We ran r2SCAN+rVV10 with HSE06 band edges on R3m MoS2(0001) on P-3m1 HfS2(0001) and found that its valence offset (film less substrate) is 1.13 eV and its conduction offset (film less substrate) is 0.690 eV.
We ran r2SCAN+rVV10 with HSE06 band edges on I-42d MgSiAs2(101) on F-43m InP(110) and found that its valence offset (film less substrate) is 0.256 eV and its conduction offset (film less substrate) is 0.631 eV.
We ran r2SCAN+rVV10 with HSE06 band edges on trigonal HfSe2(0001) with an α-CaF2(111) overlayer and found that its valence offset (film less substrate) is -3.74 eV and its conduction offset (film less substrate) is 4.76 eV.
When Immm Rb2PtS2(001) on Pnma YCrO3(001) is calculated with r2SCAN+rVV10 with HSE06 band edges, the valence offset (film less substrate) is 2.32 eV and the conduction offset (film less substrate) is 0.293 eV.
When tetragonal Cu2ZnSnSe4(100) with an antiferroelectric PbZrO3(001) overlayer is calculated with r2SCAN+rVV10 with HSE06 band edges, the valence offset (film less substrate) is -0.934 eV and the conduction offset (film less substrate) is 1.84 eV.
We ran r2SCAN+rVV10 with HSE06 band edges on rhombohedral CaCN2(01-12) with a cubic CaS(100) overlayer and found that its valence offset (film less substrate) is 0.490 eV and its conduction offset (film less substrate) is -0.968 eV.
We ran r2SCAN+rVV10 with HSE06 band edges on tetragonal MgF2(100) with a monoclinic Ga2O3(100) overlayer and found that its valence offset (film less substrate) is 2.40 eV and its conduction offset (film less substrate) is -3.06 eV.
We ran r2SCAN+rVV10 with HSE06 band edges on hexagonal Ba4Ta2O9(0001) with a rhombohedral CrCl3(0001) overlayer and found that its valence offset (film less substrate) is -2.31 eV and its conduction offset (film less substrate) is -4.00 eV.
When chalcopyrite AgInTe2(001) with a tetragonal Ca4As2O(001) overlayer is calculated with r2SCAN+rVV10 with HSE06 band edges, the valence offset (film less substrate) is 0.0710 eV and the conduction offset (film less substrate) is 1.13 eV.
When cubic Hg3S2Cl2(100) with a cubic KBr(100) overlayer is calculated with r2SCAN+rVV10 with HSE06 band edges, the valence offset (film less substrate) is -0.859 eV and the conduction offset (film less substrate) is 1.58 eV.
We ran r2SCAN+rVV10 with HSE06 band edges on orthorhombic YFeO3(001) with a cubic KNiF3(110) overlayer and found that its valence offset (film less substrate) is -2.07 eV and its conduction offset (film less substrate) is 0.539 eV.
We ran r2SCAN+rVV10 with HSE06 band edges on rhombohedral Al2O3(0001) with a tetragonal Ca4As2O(101) overlayer and found that its valence offset (film less substrate) is 3.33 eV and its conduction offset (film less substrate) is -3.01 eV.
When cubic GeTe(111) with a trigonal HfS2(0001) overlayer is calculated with r2SCAN+rVV10 with HSE06 band edges, the valence offset (film less substrate) is -1.88 eV and the conduction offset (film less substrate) is -0.318 eV.
We ran r2SCAN+rVV10 with HSE06 band edges on tetragonal MgAs4(100) with a trigonal HfS2(0001) overlayer and found that its valence offset (film less substrate) is -1.14 eV and its conduction offset (film less substrate) is -0.692 eV.
We ran r2SCAN+rVV10 with HSE06 band edges on cubic GaP(110) with a cubic LaAlO3(110) overlayer and found that its valence offset (film less substrate) is -3.41 eV and its conduction offset (film less substrate) is -0.751 eV.
We ran r2SCAN+rVV10 with HSE06 band edges on P4/nmm SrHBr(001) on Fd-3m Si(110), fit 2 and found that its valence offset (film less substrate) is -1.60 eV and its conduction offset (film less substrate) is 2.06 eV.
When hexagonal GaN(11-20) with a rhombohedral SrCN2(01-12) overlayer is calculated with r2SCAN+rVV10 with HSE06 band edges, the valence offset (film less substrate) is -0.312 eV and the conduction offset (film less substrate) is 0.897 eV.
We ran r2SCAN+rVV10 with HSE06 band edges on Pnnm PtO2(110) on I41/amd ScVO4(110) and found that its valence offset (film less substrate) is 1.29 eV and its conduction offset (film less substrate) is -0.741 eV.
When Fm-3m Cs2SnCl6(110) on P-62m NaO(10-10) is calculated with r2SCAN+rVV10 with HSE06 band edges, the valence offset (film less substrate) is -2.00 eV and the conduction offset (film less substrate) is -2.06 eV.
We ran r2SCAN+rVV10 with HSE06 band edges on palmierite-type Sr3V2O8(01-12) with a t-ZrO2(001) overlayer and found that its valence offset (film less substrate) is 0.287 eV and its conduction offset (film less substrate) is 0.746 eV.
When hexagonal CdSe(10-10) with a cubic Rb2TeCl6(111) overlayer is calculated with r2SCAN+rVV10 with HSE06 band edges, the valence offset (film less substrate) is -1.38 eV and the conduction offset (film less substrate) is 0.241 eV.
We ran r2SCAN+rVV10 with HSE06 band edges on Nowotny–Juza LiZnP(110) with a tetragonal BaSrTi2O6(100) [perovskite (110)] overlayer and found that its valence offset (film less substrate) is -3.31 eV and its conduction offset (film less substrate) is -1.85 eV.
We ran r2SCAN+rVV10 with HSE06 band edges on double perovskite Ca3WO6(001) with a tetragonal Cu2CdSnS4(001) overlayer and found that its valence offset (film less substrate) is 1.99 eV and its conduction offset (film less substrate) is -1.56 eV.
We ran r2SCAN+rVV10 with HSE06 band edges on tetragonal AgIn5Se8(001) with an orthorhombic Mg2SiO4(101) overlayer and found that its valence offset (film less substrate) is -0.740 eV and its conduction offset (film less substrate) is 4.86 eV.
We ran r2SCAN+rVV10 with HSE06 band edges on P63mc AlN(10-10) on P-3m1 La2O2Se(01-11) and found that its valence offset (film less substrate) is -0.987 eV and its conduction offset (film less substrate) is 1.40 eV.
We ran r2SCAN+rVV10 with HSE06 band edges on cubic KMnF3(100) with a cubic SrS(100) overlayer and found that its valence offset (film less substrate) is 1.34 eV and its conduction offset (film less substrate) is -0.324 eV.
We ran r2SCAN+rVV10 with HSE06 band edges on rhombohedral CdCN2(01-12) with a t-HfO2(001) overlayer, coincidence cell 2 and found that its valence offset (film less substrate) is -2.20 eV and its conduction offset (film less substrate) is 0.511 eV.
When R-3m B6P(01-12) on P63/mmc MoTe2(0001), fit 2 is calculated with r2SCAN+rVV10 with HSE06 band edges, the valence offset (film less substrate) is -1.56 eV and the conduction offset (film less substrate) is 0.431 eV.
When tetragonal RbAlF4(100) with a hexagonal ZnO(10-10) overlayer is calculated with r2SCAN+rVV10 with HSE06 band edges, the valence offset (film less substrate) is 2.41 eV and the conduction offset (film less substrate) is -4.73 eV.
When cubic BaSnO3(100) with a sulvanite-type Cu3TaTe4(100) overlayer is calculated with r2SCAN+rVV10 with HSE06 band edges, the valence offset (film less substrate) is 1.23 eV and the conduction offset (film less substrate) is 0.276 eV.
When cubic RbF(100) with a pyrite-type PtAs2(100) overlayer is calculated with r2SCAN+rVV10 with HSE06 band edges, the valence offset (film less substrate) is 2.49 eV.
We ran r2SCAN+rVV10 with HSE06 band edges on cubic Ge(110) with a cubic CsF(100) overlayer, coincidence cell 3 and found that its valence offset (film less substrate) is -2.37 eV and its conduction offset (film less substrate) is 4.31 eV.